According to r²SCAN, an antimony-on-tellurium substitution (site 2 of 3) in Cd$_6$SSe$_2$Te$_3$ [Cm, #8] (Sb doping level: 16.7%) has a calculated largest eigenvalue gap in the neighborhood of the Fermi level of 0.434 eV and a calculated occupied-unoccupied gap of 0.000 eV.